formula, space group, case, theory, remark, result
adsorbate-free Mo(110), -, "surface Mo atom (bonded to 10 Mo, and to N and Ta of the adsorbate; 0.2 Å above the adsorbate-free surface's top heavy atom) beside the adsorbed product of the step Ta(NMe2)5 → Ta(NMe2)4* + NMe2*, surface concentration Γ = 0.89 nm⁻²", r2SCAN ΔSCF on r2SCAN+rVV10 geometries, "its lab check passed, but had no case like this; the product may have lower forms", binding energy E_b of the molybdenum 3d5/2 level with respect to the Fermi energy after calibration to one experimental line 227.76 eV; Mo 3d5/2 BE shift from the substrate signal -0.14 eV; Mo 3d5/2 initial-state shift vs. the substrate line -0.07 eV; final-state term of ΔE_B(Mo 3d5/2) relative to the substrate peak -0.07 eV
Lu2Mo2C3, "C2/m, No. 12", "structure optimized with r2SCAN, axes chosen so that a > c > b", r2SCAN + Boltzmann transport with a constant mean free path, not checked against measurements, transverse orbital magnetoresistance Δρ/ρ at Bλ = 100 T nm (averaged over three axes) 2.0 %; transverse orbital magnetoresistance Δρ/ρ at Bλ = 1000 T nm (averaged over three axes) 65 %; three-axis-averaged longitudinal orbital magnetoresistance at Bλ = 100 T·nm 0.93 %; three-axis-averaged longitudinal orbital magnetoresistance at Bλ = 1000 T·nm 27 %
amorphous indium gallium zinc oxide with an atomic ratio of In:Ga:Zn = 1:2:1, -, "O atom (neighbours Ga at 1.86 Å (which has 3 O), Zn at 1.93 Å (4 O), In at 2.06 Å (5 O); 3.09 Å from the defect) at an O vacancy (charge +1; the missing O was bonded to 2 Ga and 1 Zn; nearest metals Zn at 1.8 Å, Ga at 1.9 Å, Ga at 2.3 Å, Ga at 2.9 Å and Ga at 3.6 Å)", r2SCAN, not checked against measurements; a learned potential made the glass; this form is never the stable one in HSE06, isotropic hyperfine interaction constant of the ¹⁷O nucleus -53.2 MHz; ¹⁷O hyperfine tensor eigenvalue closest to zero -42.7 MHz; intermediate-magnitude ¹⁷O A-tensor principal component -43.1 MHz; principal ¹⁷O hyperfine coupling constant of largest magnitude -73.7 MHz
the reaction C2H4* → 2 CH2* on Al-terminated Al3Ti(110), -, -, r2SCAN+rVV10//rev-vdW-DF2, not checked against measurements, reaction energy with each species adsorbed separately -0.32 eV
"aqueous conversion of [Co(C4H5O6)(H2O)4]⁺ (octahedral, quartet, ligand bound by 1 alcohol OH and 1 carboxyl O, protonated at alcohol O, carboxyl O and coordinated alcohol O) to [Co(C4H5O6)(H2O)5]⁺ (octahedral, quartet, ligand bound by 1 carboxyl O, protonated at alcohol O ×2 and carboxyl O)", -, "balanced by liquid water; ligand, in any protonation state: L-tartrate", r2SCAN-D4/SMD//B3LYP-D4 with no outer waters, not checked against measurements, standard ΔG at 25 °C 6.6 kJ/mol
(11-24)[1-100] symmetric tilt grain boundary in hcp Os, -, -, r2SCAN, not checked against measurements, work of separation relative to the crystal's relaxed free surfaces 6.13 J/m2; work of separation of the perfect crystal along the grain boundary planes 8.54 J/m2
am-SiO2 with a surface concentration of 4.1 Si-CH3 moieties per nm², -, "C atom (in a molecule with no bond to the surface; bonded to 3 F and C) of intact adsorbed CF3COOH, surface concentration Γ = 0.69 nm⁻²", r2SCAN on r2SCAN+rVV10 geometries, "one small patch, and a learned potential made the glass", Bader atomic charge q(C) in the electronic ground state 1.88 e; q_Bader(C) with the core hole (hole charge included) 0.92 e; extra electrons in the adsorbate's Bader volumes with the core hole relative to the ground state (overestimate of charge transfer) 0.07
a-InGaZnO4 obtained at a quenching rate of 3 K ps⁻¹, -, "Zn atom (bonded to 4 O at 1.94 to 1.99 Å), pristine, quenched model 1", r2SCAN, such values missed their lab check; a learned potential made the glass, C_Q (e²qQ/h) of ⁶⁷Zn -20.1 MHz; EFG tensor asymmetry 0.72
splitting of Co(CO)(NO)* into Co(NO)* and CO* on the CoSi2(111) surface with silicon as the outermost layer, -, -, harmonic transition-state theory on r2SCAN+rVV10//rev-vdW-DF2, "the same calculation in rev-vdW-DF2 missed its lab check on barriers; no saddle, as the path falls straight to the products", "log10(k_f/s⁻¹) at 200 °C 6.1; log10(k_f/s⁻¹) at 300 °C 7.5; log10(k_f/s⁻¹) at 400 °C 8.5; lg(k_rev/s⁻¹) at 300 °C, site-normalised, unit coverages -0.2"
first transition state in the aqueous cleavage of the Si-O bond of Si(NHSiH3)2(OH)-OSiH3 (a cluster model of silicon oxynitride) by HF2⁻, -, "3 further explicit waters, etchant at 1 mol/L, associative path; at this point: Si-F forms", ωB97M-V/SMD//B3LYP-D4, -, WBI of the Si–O bond to the leaving group 0.62; IAO net charge q(Si) of the central atom 1.81 e; partial charge on the leaving oxygen from intrinsic atomic orbital analysis -1.01 e; Wiberg bond index of the forming Si–F bond 0.18
gas-phase reaction CH2 → CH + H, -, -, a collision-limit estimate on ωB97M-V//PBE0-D3(BJ), not checked against measurements, common logarithm of an upper bound on the high-pressure-limit rate constant in s⁻¹ at 200 °C -30.5; common logarithm of an upper bound on the high-pressure-limit rate constant in s⁻¹ at 300 °C -22.4; common logarithm of an upper bound on the high-pressure-limit rate constant in s⁻¹ at 400 °C -16.7
bare InP(110), -, "C atom (bonded to 2 O and C) of intact adsorbed acetic acid, coverage 0.68 per nm²", HSE06 ΔSCF on r2SCAN+rVV10 geometries, "not checked against measurements; less sure, as electrons probably drifted into a level that the hole pulls down", "BE(C 1s) − BE(C 1s, C bonded to 2 O and C in AcOH gas) -1.39 eV"